optB88-vdW//rev-vdW-DF2 predicts that C2H5 adsorbed on Al-terminated θ-CuAl2(001) precovered with 4.1 C2H5 per nm² (1.46 nm² cell) (remark: the same calculation in rev-vdW-DF2 missed its lab check on clean surfaces; the surface itself rearranges) has a ΔE_form (ref. CH4(g) and H2(g)) of 0.79 eV and a shift in adsorption energy vs. the clean surface (positive if weaker) of 0.01 eV.
rev-vdW-DF2 gives cyclo-[C(CH(CH3)2)CHCHC(CH3)(O)CHCH] on Ru(10-11) (remark: this method missed its lab check) a formation energy referenced to gas-phase CH4, H2O and H2 of 6.08 eV.
optB88-vdW//rev-vdW-DF2 predicts that C2/TiN(100) with mixed N/Ti termination (remark: the same calculation in rev-vdW-DF2 missed its lab check) has a ΔE_form (ref. CH4(g) and H2(g)) of 5.16 eV.
optB88-vdW//rev-vdW-DF2 predicts that Ru(acac)(CO) adsorbed on Ru/Si-terminated CsCl-type RuSi(110) (acac: acetylacetonate) (remark: the same calculation in rev-vdW-DF2 missed its lab check) has an energy of formation from Ru(s), CH4(g), H2O(g) and H2(g) of 5.84 eV.
r²SCAN predicts that a substitutional nitrogen impurity (N_O) in amorphous In-Ga-Zn-O of composition In:Ga:Zn = 2:2:1 (at an O site originally bonded to Ga at 1.93 Å, In at 2.09 Å, Zn at 2.15 Å, In at 2.15 Å, Fermi level at the conduction band minimum, against ½N2 and ½O2) (remark: a learned potential made the glass; not checked against measurements, and a related check on crystals missed; a single hole may be bound too weakly; one site in one model) has a ΔEf (charge 0) of 4.87 eV.
RPBE//rev-vdW-DF2 gives CH3NCH on the (321) surface of molybdenum (remark: the same calculation in rev-vdW-DF2 missed its lab check) a formation energy referenced to gas-phase CH4, NH3 and H2 of 1.88 eV.
HSE06 gives F on O's site in amorphous In-Ga-Zn oxide (In:Ga:Zn = 3:2:1) (at an O site originally bonded to Ga at 1.84 Å, In at 2.08 Å, In at 2.11 Å, Fermi level at the conduction band minimum, against ½F2 and ½O2) (remark: a learned potential made the glass; not checked against measurements; one site in one model; includes a lasting rearrangement of the glass) a ΔEf (charge -1) of 0.93 eV.
HSE06 predicts that silicon interstitial close to the SiO2/Si3N4 interface (6.6 Å into the amorphous Si3N4 from interface 2, bonded to 4 N at charge +4, bonded to 1 H + 2 N + 1 Si at charge -2, Fermi level at the VBM of amorphous Si3N4, against Si) (remark: one site in one model; includes a wider rearrangement of the stack; not converged with the cell's size; not checked against measurements) has a ΔEf, charge state -1 of 3.77 eV.
optB88-vdW//rev-vdW-DF2 gives Al(CH3CH(CH2)CH3)Cl adsorbed on Al/Sc-terminated Al3Sc(111) (remark: the same calculation in rev-vdW-DF2 missed its lab check) an energy of formation from Al(s), CH4(g), HCl(g) and H2(g) of -0.21 eV.
r²SCAN predicts that an oxygen vacancy near the a-SiO2/β-Ga2O3(-201) interface (1.4 Å into the amorphous SiO2 from interface 1, at a site bonded to 2 Si, Fermi level at the VBM of β-Ga2O3, against O2 molecules) (remark: one site in one model; not checked against measurements) has a ΔEf, charge state +1 of 4.29 eV and a ΔEf, charge state 0 of 6.05 eV.
HISS predicts that a-In-Ga-Zn-O (In:Ga:Zn = 2:1:2) containing an Cl_i defect (at a site where it rests at charge -1 as a chloride ion, with Cl bonded to Zn at 2.53 Å, In at 2.57 Å, Zn at 2.66 Å, Fermi level at the conduction band minimum, against ½Cl2) (remark: a learned potential made the glass; not checked against measurements; one site in one model) has a ΔEf (charge -1) of -0.98 eV.
optB88-vdW//rev-vdW-DF2 predicts that AlH2 adsorbed on Al-terminated RuAl(100) (remark: the same calculation in rev-vdW-DF2 missed its lab check) has a ΔEf vs. Al(s) and H2(g) of -0.59 eV.
r²SCAN gives F on O's site in amorphous In-Ga oxide (In:Ga = 1:5) (mean over sites, Fermi level at the conduction band minimum, against ½F2 and ½O2) (remark: a learned potential made the glass; not checked against measurements; some of its traps are shallow in r2SCAN, and may ionise in a larger cell) a ΔEf (charge -1) of 0.82 eV.
rev-vdW-DF2 predicts that SiHBr adsorbed on C49 TiSi2(021) with Si termination (a < c < b setting) (remark: this method missed its lab check; some starts fell apart, so it may be short-lived) has a formation energy referenced to gas-phase SiH4, HBr and H2 of -1.53 eV.
HSE06 gives a substitutional nitrogen impurity (N_O) in amorphous In-Ga-Zn-O of composition In:Ga:Zn = 3:1:1 (mean over sites, Fermi level at the conduction band minimum, against ½N2 and ½O2) (remark: a learned potential made the glass; not checked against measurements, and a related check on crystals missed) a ΔEf (charge +1) of 5.16 eV and a ΔEf (charge -1) of 4.16 eV.
RPBE//rev-vdW-DF2 gives Al(C2H5)3F adsorbed on Al-terminated γ-TiAl(110) (remark: the same calculation in rev-vdW-DF2 missed its lab check) an energy of formation from Al(s), CH4(g), HF(g) and H2(g) of 3.22 eV.
HSE06 gives interstitial hydrogen near the 4H-SiC(1-100)/SiO2 interface (5.6 Å into the amorphous SiO2 from interface 2, bonded to 1 O at charge +1, bonded to 1 Si at charge -1, Fermi level at the VBM of 4H-SiC, against H2 molecules) (remark: one site in one model; the H stays a proton, with its electrons on the stack's own atoms; not checked against measurements) a ΔEf, charge state 0 of 2.14 eV.
DD-PBE0 gives a-In-Ga-Zn-O (In:Ga:Zn = 1:1:2) containing an Cl_i defect (mean over sites, Fermi level at the conduction band minimum, against ½Cl2) (remark: a learned potential made the glass; not checked against measurements) a ΔEf (charge -1) of -1.45 eV.
RPBE//rev-vdW-DF2 predicts that CCHC on the (111) surface of rhodium (remark: the same calculation in rev-vdW-DF2 missed its lab check) has a ΔE_form (ref. CH4(g) and H2(g)) of 4.90 eV.
HSE06 (relaxed in HSE06) gives self-trapped holes (a peroxide at charge +2) in amorphous Ga-Zn oxide (Ga:Zn = 1:2) (on atoms within a few Å of an O site at the top of the valence band, originally bonded to Zn at 1.81 Å, Zn at 1.89 Å, Zn at 1.89 Å, Fermi level at the conduction band minimum, against the perfect film) (remark: a learned potential made the glass; not checked against measurements, and a related check on crystals missed; one site in one model; includes a lasting rearrangement of the glass; a lower form of another sort isn't counted) a ΔEf (charge +1) of 2.50 eV.
RPBE//rev-vdW-DF2 gives Ir(cod) adsorbed on Ir(111) (cod: 1,5-cyclooctadiene) (remark: the same calculation in rev-vdW-DF2 missed its lab check) an energy of formation from Ir(s), CH4(g) and H2(g) of 8.86 eV.
HSE06 (relaxed in HSE06) gives one F atom replacing one O atom in a-Ga2O3 (at an O site originally bonded to Ga at 1.82 Å, Ga at 1.91 Å, Ga at 1.95 Å, Fermi level at the conduction band minimum, against ½F2 and ½O2) (remark: a learned potential made the glass; not checked against measurements; one site in one model; the ion has left its site, so it's more like an interstitial near a neutral vacancy) a ΔEf (charge -1) of 0.54 eV.
optB88-vdW//rev-vdW-DF2 gives Ir(CO) adsorbed on Al/Ir-terminated IrAl(110) (remark: the same calculation in rev-vdW-DF2 missed its lab check) an energy of formation from Ir(s), CH4(g), H2O(g) and H2(g) of 1.89 eV.
DD-PBE0 gives a substitutional nitrogen impurity (N_O) in amorphous In-Ga-Zn-O of composition In:Ga:Zn = 1:4:1 (at an O site originally bonded to Ga at 1.82 Å, Ga at 2.03 Å, Ga at 2.18 Å, In at 2.34 Å, Fermi level at the conduction band minimum, against ½N2 and ½O2) (remark: a learned potential made the glass; not checked against measurements, and a related check on crystals missed; a single hole may be bound too weakly; one site in one model) a ΔEf (charge 0) of 4.81 eV.
rev-vdW-DF2 gives adsorbed CH3C(O)CHC(CH2)O on Sc–Si-terminated ScSi(010) (lattice constants ordered c < a < b) (remark: this method missed its lab check; the program warned about an electronic state) a formation energy referenced to gas-phase CH4, H2O and H2 of 2.08 eV.
HSE06 predicts that H_O (one H on an O site) in amorphous InGaZnO4 (mean over 5 sites with 2 Ga + 1 Zn around the site, Fermi level at the conduction band minimum, against ½O2 and ½H2) (remark: a learned potential made the glass; not checked against measurements; some of its traps are shallow in r2SCAN, and may ionise in a larger cell) has a ΔEf (charge -1) of 4.59 eV.
optB88-vdW//rev-vdW-DF2 gives the Mo(CO)5 adsorbate on a Mo/Si-terminated (110) slab of tetragonal MoSi2 (remark: the same calculation in rev-vdW-DF2 missed its lab check; a pose with a barely broken bond is lower; some starts fell apart, so it may be short-lived) an energy of formation from Mo(s), CH4(g), H2O(g) and H2(g) of 6.57 eV.
optB88-vdW//rev-vdW-DF2 gives the TaNBr3 adsorbate on an ε-TaN(10-11) slab with N termination (remark: the same calculation in rev-vdW-DF2 missed its lab check) an energy of formation from Ta(s), HBr(g), NH3(g) and H2(g) of -7.92 eV.
r²SCAN+rVV10//rev-vdW-DF2 predicts that Co(CO)3 adsorbed on Co-precovered (2.7 nm⁻²) Si-terminated CoSi2(111) (1.12 nm² cell) (remark: the same calculation in rev-vdW-DF2 missed its lab check on clean surfaces) has an energy of formation from Co(s), CH4(g), H2O(g) and H2(g) of 4.52 eV.
RPBE//rev-vdW-DF2 predicts that the cyclic fragment cyclo[C(CH2CH3)CH2CH2CHCH] on the Si-terminated IrSi(011) slab (cell axes b < a < c) (remark: the same calculation in rev-vdW-DF2 missed its lab check) has a ΔE_form (ref. CH4(g) and H2(g)) of 7.02 eV.
rev-vdW-DF2 gives Mo(NH2)(HF)F5(ads) on β-Mo2N(001) (Mo/N-term.) (remark: this method missed its lab check; some starts fell apart, so it may be short-lived) an energy of formation from Mo(s), HF(g), NH3(g) and H2(g) of -5.68 eV.
r²SCAN gives interstitial Cl in amorphous Ga-Zn-O with an Ga/Zn atomic ratio of 1/5 (at a site where it rests at charge -1 as a chloride ion, with Cl bonded to Zn at 2.37 Å, Zn at 2.41 Å, Zn at 2.81 Å, Fermi level at the conduction band minimum, against ½Cl2) (remark: a learned potential made the glass; not checked against measurements; one site in one model) a ΔEf (charge -1) of -1.26 eV.